SnTiTe₄ (P2/m), neutral Ti vacancy (V_Ti), simulation box of 24 atoms by PBE+D3(BJ) => average DOS within approximately ±0.4 eV of the Fermi level 0.635 states/eV per atom
Sn₂MgO₃ (P2₁/m), neutral O vacancy (V_O) (next to 4 Sn), simulation box of 24 atoms by r²SCANh => computed maximum bandgap in the neighbourhood of the Fermi energy 1.161 eV, computed occupied-unoccupied gap 1.161 eV
SnAl₂PbO₆ (R3), neutral Al vacancy (V_Al) (site 2 of 2), simulation box of 40 atoms by DFT (r2SCAN) => total spin moment ms of the cell 1 μB, maximum spin magnetic moment on a single atom 0.080 μB
(001) B33 NiZr surface (Cmcm), slab thickness = 6.1 Å by DFT-PBE => work function 3.8 eV
PtCoSi4 (R-3m), (11-20) surface, 7.7 Å film by DFT-PBE (remark: doubtful: it includes the strain energy of another functional's geometry) => surface energy 1.3 J/m²
(110) zircon-type ZrSiO₄ surface, slab thickness = 7.0 Å by DFT-PBEsol => conduction band minimum below the vacuum level 3.6 eV
ordered Sn₀.₂₅Si₀.₂₅Ge₀.₅O₂ (Pmmm) by DFT (LDA) (remark: doubtful: it includes the strain energy of another functional's geometry) => formation energy from the elements -2.2 eV atom⁻¹
ordered In₀.₂₅Ga₀.₁₂₅Al₀.₆₂₅N (P3m1), neutral N vacancy (V_N) (site 8 of 8), 48-site supercell, all Δμ = 0 relative to the elemental phases by DFT-PBE => ΔEf 4.4 eV
(112̄0) ordered Ga₀.₆Al₀.₄As₀.₆Sb₀.₄ surface (R3m), slab thickness = 8.3 Å by PBE+D3(BJ) (remark: doubtful: it includes the strain energy of another functional's geometry) => surface energy 0.7 J/m²
HfZrSi2 (P21/m), (010) surface, 3.8 Å film by WC => work function 3.8 eV
TiNbTaSi₆ (P2) by DFT (r2SCAN) => average DOS within approximately ±0.4 eV of the Fermi level 0.266 states/eV per atom
Ta2TiC3 (P-3m1), neutral C vacancy (next to 6 Ta), 24-atom cell, from the pure elements by PET-OMAD-S (machine-learned potential) => ΔEf 0.7 eV
(110) zinc-blende cadmium telluride surface (F4̄3m), slab thickness = 9.3 Å by RPBE => computed direct band gap 1.487 eV; vs experimental value: bulk CdTe (sphalerite, F-43m): band gap 1.5 eV (at Γ)
ordered Mg₂.₅Zn₀.₅Al (Amm2) by DFT (r2SCAN) => formation energy from the elements 0.0 eV atom⁻¹
BeBrCl (Ima2) by DFT (LDA) (remark: doubtful: it includes the strain energy of another functional's geometry) => mixing enthalpy with respect to Ibam BeBr₂ and Ibam BeCl₂ 2.002 meV atom⁻¹
SO6I2 (C2/c), sheet, 1 layer by DFT (LDA) => ionisation energy 7.5 eV